DFT results

With r2SCAN, we obtain for Y diffusion along the [1-210] symmetric tilt boundary with a (10-12) boundary plane in hcp Ru (remark: this method missed its lab check) an energy of Y in the substitutional position above its ground-state configuration there of 0.00 eV and an energy difference between the substitutional Y–vacancy pair on Ru sites and the most stable state of Y there of 0.88 eV.